Calculated properties

According to r2SCAN+rVV10, P2/c gadolinium tantalate (010) on a R-3m NaErS2(0001) substrate has an ideal work of separation of 0.327 J/m2, a d_min (film–substrate) of 2.30 Å and a dipole potential step across the interface of 0.361 eV.

According to r2SCAN+rVV10, P63/mmc V2AlC(0001) on Fm-3m Al(111) has an ideal work of separation of 5.00 J/m2, a d_min (film–substrate) of 2.69 Å and a work function difference (film minus the substrate) of 0.909 eV.

According to r2SCAN+rVV10, F-43m GaAs(110) on Imma SiB3(110) has an ideal work of separation of 1.86 J/m2, a d_min (film–substrate) of 2.01 Å and a dipole potential step across the interface of 0.537 eV.

At the r2SCAN+rVV10 level, P63/mmc GaSe(0001) on Fm-3m Rb2S(111) shows an ideal work of separation of 0.177 J/m2, a d_min (film–substrate) of 3.52 Å and a dipole potential step across the interface of 0.836 eV.

At the r2SCAN+rVV10 level, P-3m1 SrMg2Sb2(0001) on a R-3m copper aluminum oxide (01-12) substrate shows an ideal work of separation of 0.713 J/m2, a d_min (film–substrate) of 2.04 Å and a dipole potential step across the interface of 0.206 eV.

According to r2SCAN+rVV10, Im-3m cesium(100) on a Fm-3m titanium nitride (100) substrate has an ideal work of separation of 0.342 J/m2, a d_min (film–substrate) of 3.28 Å and a work function difference (film minus the substrate) of -0.719 eV.

At the r2SCAN+rVV10 level, Pnma bismuth sulfide (100) on a P31c silicon nitride (10-10) substrate shows an ideal work of separation of 1.14 J/m2, a d_min (film–substrate) of 2.13 Å and a dipole potential step across the interface of -0.491 eV.

According to r2SCAN+rVV10, Tl(0001) on SnO(001) (litharge structure) (remark: this method failed a lab check: a work of adhesion's change between two substrates) has an ideal work of separation of 0.430 J/m2, a work of adhesion (lesser of the work of separation and twice the metal surface energy) of 0.430 J/m2 and a wetting angle of 94.8 deg.

According to r2SCAN+rVV10, Fm-3m platinum(110) on a P63/mmc silver cobalt oxide (10-10) substrate, coincidence cell 2 (remark: this method failed a lab check: work of separation) has an ideal work of separation of 1.90 J/m2.

According to r2SCAN+rVV10, I41/amd NbBO4(110) on a P41212 tellurium dioxide (100) substrate has an ideal work of separation of 0.146 J/m2, a d_min (film–substrate) of 2.01 Å and a dipole potential step across the interface of 1.07 eV.

According to r2SCAN+rVV10, Pm-3m TlBr(110) on P63/mmc MoSe2(0001), fit 2 has an ideal work of separation of 0.312 J/m2, a d_min (film–substrate) of 3.49 Å and a dipole potential step across the interface of 0.0454 eV.

According to r2SCAN+rVV10, P4/mmm platinum manganese (001) on a F-43m indium phosphide (110) substrate (remark: this method failed a lab check: work of separation) has an ideal work of separation of 2.31 J/m2.

At the r2SCAN+rVV10 level, P41212 SiO2(101) on R-3c CaCO3(10-14) shows an ideal work of separation of 1.93 J/m2, a d_min (film–substrate) of 1.66 Å and a dipole potential step across the interface of -0.526 eV.

At the r2SCAN+rVV10 level, Im-3m chromium(100) on a Pm-3m BaNbO3(100) substrate shows an ideal work of separation of 3.80 J/m2, a d_min (film–substrate) of 1.96 Å and a work function difference (film minus the substrate) of 1.33 eV.

At the r2SCAN+rVV10 level, I4/mmm Ba4As2O(101) on a Fdd2 Ba3P4(010) substrate shows an ideal work of separation of 0.788 J/m2, a d_min (film–substrate) of 2.39 Å and a dipole potential step across the interface of -0.709 eV.

At the r2SCAN+rVV10 level, Fm-3m MgSe(100) on P63mc ZnO(11-20) shows an ideal work of separation of 1.92 J/m2, a d_min (film–substrate) of 2.03 Å and a dipole potential step across the interface of -0.340 eV.

According to r2SCAN+rVV10, C2/c bismuth vanadate (11-1) on a P63/mmc silver aluminate (11-20) substrate, coincidence cell 2 has an ideal work of separation of 1.08 J/m2, a d_min (film–substrate) of 1.83 Å and a dipole potential step across the interface of -0.205 eV.

According to r2SCAN+rVV10, P-3m1 zirconium ditelluride (0001) on a Pm-3m TiIr3(111) substrate has an ideal work of separation of 1.57 J/m2, a d_min (film–substrate) of 2.66 Å and a work function difference (film minus the substrate) of -0.000489 eV.

According to r2SCAN+rVV10, Fm-3m yttrium dodecaboride (110) on a Fm-3m aluminum(111) substrate, coincidence cell 3 has an ideal work of separation of 2.74 J/m2, a d_min (film–substrate) of 2.06 Å and a work function difference (film minus the substrate) of 0.519 eV.

At the r2SCAN+rVV10 level, Pm-3m NiAl(110) on R-3m MoB2(10-14) shows an ideal work of separation of 3.14 J/m2, a d_min (film–substrate) of 2.02 Å and a work function difference (film minus the substrate) of 0.0474 eV.

At the r2SCAN+rVV10 level, I41/amd YPO4(110) on I4/mmm Ba2ZrO4(001) shows an ideal work of separation of 0.760 J/m2, a d_min (film–substrate) of 2.16 Å and a dipole potential step across the interface of 2.85 eV.

According to r2SCAN+rVV10, I41/amd ScPO4(100) on F-43m InP(110) has an ideal work of separation of 0.832 J/m2, a d_min (film–substrate) of 2.30 Å and a dipole potential step across the interface of 0.140 eV.

According to r2SCAN+rVV10, a palladium(111)/orthorhombic perovskite-structured sodium tantalate (001) stack (remark: this method failed a lab check: a work of adhesion's change between two substrates) has an ideal work of separation of 1.00 J/m2, a work of adhesion (lesser of the work of separation and twice the metal surface energy) of 0.996 J/m2 and a wetting angle of 118 deg.

According to r2SCAN+rVV10, Fm-3m LiF(100) on Fm-3m Ba2MgWO6(100) has an ideal work of separation of 1.32 J/m2, a d_min (film–substrate) of 2.01 Å and a dipole potential step across the interface of -0.511 eV.

At the r2SCAN+rVV10 level, I4/mmm In(101) on Pm-3m Ti3AlN(111) shows an ideal work of separation of 2.42 J/m2, a d_min (film–substrate) of 2.66 Å and a work function difference (film minus the substrate) of -0.671 eV.

According to r2SCAN+rVV10, Pbca palladium diselenide (001) on a Pm-3m strontium titanate (110) substrate has an ideal work of separation of 0.385 J/m2, a d_min (film–substrate) of 2.96 Å and a dipole potential step across the interface of -0.328 eV.

At the r2SCAN+rVV10 level, P-6m2 TaN(10-10) on Im-3m W(110), fit 4 shows an ideal work of separation of 3.63 J/m2, a d_min (film–substrate) of 2.01 Å and a work function difference (film minus the substrate) of 0.442 eV.

According to r2SCAN+rVV10, Fm-3m palladium(100) on a Fm-3m barium oxide (100) substrate (remark: this method failed a lab check: work of separation) has an ideal work of separation of 1.26 J/m2.

At the r2SCAN+rVV10 level, Fm-3m platinum(111) on an I4/mcm copper dialuminide (110) substrate shows an ideal work of separation of 5.05 J/m2, a d_min (film–substrate) of 2.45 Å and a work function difference (film minus the substrate) of 1.32 eV.

According to r2SCAN+rVV10, Cmc21 Ca3Ti2O7(100) on I-4 Cu2ZnSnS4(001), fit 3 has an ideal work of separation of 1.24 J/m2, a d_min (film–substrate) of 1.97 Å and a dipole potential step across the interface of -1.63 eV.

According to r2SCAN+rVV10, Im-3m Ta(100) on Fm-3m Xe(100) (remark: this method failed a lab check: work of separation) has an ideal work of separation of 0.174 J/m2.

At the r2SCAN+rVV10 level, C2/c Y2MoO6(100) on a Fm-3m strontium telluride (100) substrate shows an ideal work of separation of 0.913 J/m2, a d_min (film–substrate) of 2.45 Å and a dipole potential step across the interface of 0.0795 eV.